First-principles data

When La2PdSiO6 [No. 62] is calculated with r2SCAN+rVV10, the average volume per atom is 13.6 A^3/atom.
We ran r2SCAN+rVV10 on CuSc2Te2F4 [No. 123] and found that its average volume per atom is 19.9 A^3/atom.